Computed values

Crystal  System  Theory  Remark  min E<sub>seg</sub> vs. substitutional solute in bulk Rh (E<sub>seg</sub> < 0: segregation favored) [eV]
Cu at the Σ5 (210)[001] symmetric tilt grain boundary in fcc Rh  one solute atom per 0.81 nm²  DFT (PBEsol)  the same calculation in r2SCAN missed its lab check  -0.27